First-principles data

Formula	Space group	Theory	Shear modulus [GPa]	Young's modulus [GPa]
ScGaAl2O6	R3	DFT (r2SCAN)	117	299
Y2CdS4	I-4m2	DFT (r2SCAN)	35	91
Nb6Mn6ZnGaSi4	C2/m	DFT (r2SCAN)	118	285
Mn3B	P2_1/m	DFT (r2SCAN)	67	164
TiMo4Fe3	R-3m	DFT (r2SCAN)	81	214
Li4TaO4	I4/m	DFT (r2SCAN)	43	111
Sc2Mn3Al2B3	C2/m	DFT (r2SCAN)	72	174
Ba2Fe3IrAs4	P4/nmm	DFT (r2SCAN)	39	98
Zn2GaMoO5	R3m	r2SCAN+U	52	142
CsMnF4	P4/n	r2SCAN+U	20	51
CaTi2O4	I4_122	DFT (r2SCAN)	51	136
Ba3(PO4)2	R-3m	r2SCAN+rVV10	42	108